DFT results

Crystal; Symmetry; Functional; Shear modulus [GPa]; Young's modulus [GPa]
Ra3Fe4O9 (radium iron oxide); Im-3; r²SCAN+U; 29; 78
VH2 (vanadium hydride); I4/mmm; r2SCAN; 65; 166